compound	space group	system	theory	remark	result
cubic MgLaScIn	F-43m, #216	neutral Mg vacancy, simulation box of 32 atoms	DFT-r2SCAN	-	density of states within about 0.4 eV of the Fermi energy 0.763 states/eV per atom
tetragonal Ti2Ag2Cu2AlGa	P-4m2, #115	-	AM05	doubtful: the cells may differ in a second way, such as a distortion that only some of them made, so their differences needn't come from the stated change	density of states within about 0.4 eV of the Fermi energy 0.578 states/eV per atom
Au4Ag3In2	-	(001) slab, ~8 Å thick, indexed on the ordered crystal's axes, outermost Ag replaced by Ni	DFT-HSE06	-	calculated E_gap 0.0 eV
trigonal ordered Hf0.75Zr0.25P	P3m1, #156	neutral P vacancy (site 2 of 4), simulation box of 32 atoms	DFT-PBEsol	-	density of states within about 0.4 eV of the Fermi energy 0.334 states/eV per atom